With HSE06, we obtain for the (100) face of F6 Mg1 Ra2 in I4/mmm, no. 139 (4.1 Å film) a surface energy of 0.35 J m-2. With mTASK, we obtain for the (010) face of O4 Sr2 Zr1 in Pbam, no. 55 (15.3 Å film) an ionisation energy of 3.90 eV. Calculations on the (100) face of Cd2 In1 Na1 S4 in I4̄2m, no. 121 (15.1 Å film) with r2SCAN yield a surface energy of 0.61 J m-2. Calculations on Al2 Ga1 P1 Sb2 in P3m1, no. 156 with HSE06 yield a calculated maximum gap around the Fermi energy of 0.864 eV and a calculated occupied-unoccupied gap of 0.864 eV. Calculations on the (001) face of marrite (AgPbAsS₃) (10.9 Å film) with HSE06 yield an ionisation energy of 5.95 eV. Calculations on Cr replacing S in orthorhombic indium(II) sulfide (1 in 16) with HSE06 yield a calculated maximum gap around the Fermi energy of 0.329 eV, a calculated occupied-unoccupied gap of 0.157 eV, a net spin magnetization integrated over the cell of 4 μ_B and a highest spin moment of any atom of 3.945 μ_B. As measured, undoped InS (orthorhombic, Pnnm) has a band gap of 1.9 eV. Calculations on the (010) face of Hf1 Nb11 in Cmmm, no. 65 (7.0 Å film) with PBEsol yield a surface energy of 2.35 J m-2. With r2SCAN, we obtain for a neutral Pd vacancy (12-fold site) in Pd3Ge in I4/mcm (32-atom cell) a mean radial shift ⟨Δr⟩ of the defect's first neighbours (negative if inward) of -0.026 Å and a maximum change in position of a host atom of 0.057 Å. With vdW-DF-cx, we obtain for the (110) face of Au2 Ti1 Zn2 in Cmcm, no. 63 (8.2 Å film) a DOS near EF (about ±0.2 eV) of 0.708 states/eV per atom. Calculations on the (001) face of Nb2 Si6 Ta1 in C222, no. 21 (6.6 Å film) with PBEsol yield a calculated band-gap energy of 0.00 eV. Calculations on Ni substituting for Fe in LaFeSn3 in I4mm (1 in 5) with LDA (remark: doubtful: it includes the strain energy of another functional's geometry) yield a substitutional energy of -0.63 eV. Calculations on In1 Mg4 Pd3 in P4/mmm, no. 123 with HSE06 yield a DOS near EF (about ±0.4 eV) of 0.294 states/eV per atom. Calculations on a two-dimensional (2D) nanosheet of Co2 Pd1 Se12 Ta4 with LDA yield a highest spin moment of any atom of 0.000 μ_B. Calculations on the (010) surface of Sn2Ge3S2Se3 in Cm (4.0 Å film) with HSEsol yield an ionisation energy of 5.32 eV. With r2SCAN, we obtain for a neutral Ta vacancy in TaRuPtPd in Pmmm (32-atom cell) a mean radial shift ⟨Δr⟩ of the defect's first neighbours (negative if inward) of -0.011 Å and a maximum change in position of a host atom of 0.045 Å. With SevenNet-0 (machine-learned potential), we obtain for Cl3 I1 O4 Pu4 in I4mm, no. 107 a Debye temperature ΘD from the average sound velocity of 166.1 K. Calculations on the (11-20) surface of Ga2Al2NP3 in R3m (9.2 Å film) with HISS yield an ionisation energy of 6.04 eV. With PBEsol, we obtain for TaRhCuGa in F-43m a volume per atom of 14.2 Å^3/atom. Calculations on Pb replacing Sc (site 1 of 2) in In1 O6 Sc3 in R3̄, no. 148 (1 in 12) with HSE06 (remark: doubtful: it includes the strain energy of another functional's geometry) yield a substitutional energy of 8.54 eV. Calculations on a neutral O self-interstitial in F4 O1 V2 in P1̄, no. 2 (28-atom cell, from the pure elements) with r2SCAN+D3(BJ) yield a ΔEf of -0.17 eV. With LDA, we obtain for a neutral Zr-on-Hf antisite in Hf3 Ir1 Sb2 Zr3 in P31m, no. 157 (27-atom cell) a DOS near EF (about ±0.4 eV) of 0.784 states/eV per atom. With r2SCAN-L, we obtain for Ge replacing Al in B8 aluminium arsenide (1 in 24) a DOS near EF (about ±0.4 eV) of 0.233 states/eV per atom. With WC, we obtain for Ni3 Zn4 in P6₃/m, no. 176 a DOS near EF (about ±0.4 eV) of 0.574 states/eV per atom. With mTASK, we obtain for the (110) face of Ge1 Si2 Sn1 in Fmm2, no. 42 (13.0 Å film, hydrogen-capped) an electron affinity (EA) of 3.25 eV.